- AuICl2 (R3m), element: Cl: r2SCAN+D4 field gradient Vzz at Cl 28.03 10²¹ V/m², asymmetry η of the gradient at Cl 0.32, quadrupole coupling of ³⁵Cl 55.36 MHz, quadrupole resonance frequency of ³⁵Cl 28.17 MHz
- Y<sub>2</sub>SBr<sub>2</sub> (No. 166): r2SCAN+rVV10 volume 26 Å³ per atom
- Na<sub>2</sub>Ba<sub>4</sub>O<sub>4</sub>(O<sub>2</sub>) (No. 160): r2SCAN meta-GGA formation energy -2.2 eV per atom
- ScNb<sub>3</sub>C<sub>4</sub> (No. 123): r2SCAN+rVV10 formation energy -0.7 eV per atom